Computed values

Q: What does r2SCAN give for CsBa₂Pd₂Si₁₅ (cesium barium palladium silicide) in Imma?
A: The crystal density is 4.04 g/cm^3, the formation energy with respect to competing phases is 78 meV atom⁻¹, the cohesive energy of the solid is 4.35 eV atom⁻¹ and the density of states at the Fermi level is 0.32 per eV per atom.

Task: estimate the r2SCAN result for FeGaN₂ (iron gallium nitride) in Pna2₁.
Answer: incompressibility 186 GPa

Q: What does r²SCAN+rVV10 give for a (211) slab of MgAl₂Te₄ (magnesium aluminum telluride) in I4̄?
A: The surface energy γ is 0.56 J/m2.

Q: What does r2SCAN give for Sn₂Ge (tin germanide) in P4₂/ncm?
A: The volume is 31.9 Å3/atom.

Q: What does perturbation theory (r²SCAN) give for HgTe6 in C2?
A: The electronic dielectric constant supplied to AMSET is 24.2.

Task: estimate the HSE06 result for Ba2MgTeO6 in Fm-3m.
Answer: largest eigenvalue of the κl tensor at room temperature (HSE06 + BTE) 6.67 W m-1 K-1

Q: What does PBEsol give for ZrNb₂Be₂Ge₂ (zirconium niobium beryllium germanide) in Immm?
A: The volume is 14.5 Å3/atom.

Q: What does r2SCAN give for SiO₃ (221̄) in C2/c?
A: The IP is 8.09 eV.

Task: estimate the r2SCAN result for ringwoodite (dimagnesium silicate) (temperature: 300).
Answer: c-axis phonon thermal conductivity κph at room temperature (Boltzmann transport equation, r²SCAN meta-GGA) 33.36 W m-1 K-1
In experiments on Mg2SiO4 (forsterite, Pnma), the thermal conductivity is 3.3 W/(m K) (ceramic).

Task: estimate the a photodiode's simulation (drift-diffusion, with HSE06's gap and AMSET on r²SCAN's bands) result for AlInMgGeAs₄ in I4̄ (wavelength: 630, thickness: 500, diameter: 5, bias: 0, gap: HSE06, bands: semilocal).
Answer: photodiode 3 dB bandwidth 87.51 GHz, quantum efficiency at a wavelength of 630 nm 97 %, product of 3 dB bandwidth and QE 85.29 GHz and J_sat 12583.2 A/cm²

Q: What does r²SCAN+rVV10 give for HgSe₇ (mercury selenide) in P3₁21?
A: The volume is 26.6 Å3/atom.

Q: What does r²SCAN+rVV10 give for SnAu₃CsSi₂Te₆ in P3?
A: The calculated min. direct gap is 0.95 eV.